SiO2 in the amorphous state, one H2O molecule, bottleneck of one cell, d(center–nearest atom) = 2.48 Å in the unperturbed host, guest–host d_min = 1.86 Å for H···O / r²SCAN+rVV10 (remark: a learned potential made the glass; the gas only turns or shifts at the saddle; the barrier is only a lower bound for its path; one of the path's saddles is unconfirmed, so the barrier may be too low; the top is approximate, as no saddle converged) / length of the hop over the barrier 0.4 Å / largest net move of an atom of the glass in the hop over the barrier 0.1 Å
gaseous Sn(acac)2⁺, doublet, cation of: bis(acetylacetonato)tin / ωB97X-D3(BJ) / shortest Sn-O distance (center to ligand) 2.020 Å / longest Sn-O distance (center to ligand) 2.090 Å / smallest O-Sn-O angle 88 degrees / largest O-Sn-O angle 174 degrees
ionization of the monoanion [Ge(H3SiO4)(OH)4]⁻ to the dianion [Ge(H2SiO4)(OH)4]²⁻ and H⁺ in aqueous media, ligand, in any protonation state: silicate / ωB97M-V/SMD//B3LYP-D4 with 12 explicit outer waters (remark: this method missed its lab check; the method's mean absolute error on like measurements is 1.6 log units) / pKa at 25 °C 10.3 / standard Gibbs energy of reaction at 25 °C 58.9 kJ/mol
Ru(CH3C(O)CHC(CH2)O)(acac)(CO)2 adsorbed on Ru(10-15), acac: acetylacetonate / rev-vdW-DF2 / net Bader charge on the adsorbate -2.16 e / work function change on adsorption (one adsorbate per 1.69 nm²) -0.26 eV / highest harmonic wavenumber of the adsorbate 3068 cm-1
tungsten oxide WO3 (space group P2_1/c, #14), Mg(W) center, under the most favourable growth conditions for the dopant, Δμ_Mg = -5.58 eV and Δμ_W = -5.96 eV relative to the elemental phases / r²SCAN with HSE06 band edges (remark: not checked against measurements) / formation energy with Fermi level at valence band top (charge +2) 3.98 eV / formation energy with Fermi level at valence band top (charge +1) 4.20 eV / formation energy with Fermi level at valence band top (charge 0) 5.65 eV / formation energy with Fermi level at valence band top (charge -1) 6.94 eV / formation energy with Fermi level at valence band top (charge -3) 10.51 eV / formation energy with Fermi level at valence band top (charge -4) 11.97 eV
reaction GaH(NH3)(g) + e⁻ → Ga(NH3)⁺(g) + H⁻(g) + e⁻ / r²SCAN-D4//ωB97X-D3(BJ) (remark: not checked against measurements) / thermochemical threshold energy at 0 K 7.21 eV
aniline adsorbed on Si(100)-(2×1), with one Cl on each dimer atom, adsorbed as the whole molecule, 0.85 per square nanometre / RPA@PBEsol//r²SCAN+rVV10 (remark: not checked against measurements) / adsorption energy (negative if bound) -0.29 eV
gaseous AcOtBu, name: tert-butyl acetate / binary-encounter-Bethe (BEB) theory on Hartree-Fock orbitals with an ωB97M-V threshold (remark: not checked against measurements) / electron energy at the peak of the ionization cross section 84 eV